DFT results

Task: estimate the DFT-PBEsol result for Cu2WTi3 (P4/mmm, No. 123).
Answer: DOS within ~0.2 eV of E_F 1.169 states/eV per atom, shear modulus (VRH average) 50.89 GPa, Young's modulus E in the Hill approximation 137.7 GPa, C11 215.1 GPa, C12 143.2 GPa and C13 131.3 GPa

Task: estimate the DFT-PBEsol result for MoSi2-type Au2Al (I4/mmm) (+2% biaxial strain in the (110) plane).
Answer: DOS within ~0.2 eV of E_F 0.229 states/eV per atom, average Fermi velocity 11.73 10⁵ m/s and mean in-plane stress (negative in compression) 2.961 GPa

Task: estimate the DFT-r2SCAN result for GaW2Ti (P4/mmm, No. 123).
Answer: DOS within ~0.2 eV of E_F 0.472 states/eV per atom, average Fermi velocity 5.237 10⁵ m/s, direction-averaged Drude plasma frequency 5.165 eV, bare in-plane plasma frequency ω_p,ab 5.540 eV, bare c-axis plasma frequency ω_p,c 4.319 eV and ρ_0λ averaged over transport directions 11.36 10⁻¹⁶ Ω m²

Task: estimate the DFT-HSE06 result for yttrium disilicide (P6/mmm, No. 191) (uniaxial [0001] strain of +1.6%, laterally clamped).
Answer: DOS within ~0.2 eV of E_F 0.598 states/eV per atom, average Fermi velocity 6.590 10⁵ m/s, strain energy per atom 2.231 meV/atom and uniaxial stress (+ tensile, − compressive) 1.845 GPa